First-principles data

[r2SCAN+rVV10] α-cristobalite SiO2(101) with 4.9 Q³ silanols/nm², Sb atom (in C6H18ClSb2Si2; bonded to Cl and Sb, and to O of the surface) of the adsorbed product of the step O-SbCl2* + Sb(SiMe3)3 → O-SbCl(Sb(SiMe3)2)* + SiMe3Cl (earlier: SbCl3 binds at O-H and loses Cl as HCl), adsorbed at an areal density of 0.61/nm² (remark: the product may have lower forms): length of the Sb–Cl bond = 2.44 angstrom, length of the Sb–Sb bond = 2.84 angstrom, length of the Sb-O bond to the substrate = 1.96 angstrom, height z (z = 0 at the top heavy atom of the adsorbate-free surface) = 1.2 angstrom